DFT results

SbNbTe4 (P2/m, #10), Re_Nb center, 1 out of 4
functional: MACE-MPA-0 (machine-learned potential)
remark: doubtful: it relaxed to a cell whose proportions differ from the given one's by over 8%
substitution energy E_sub: 1.5 eV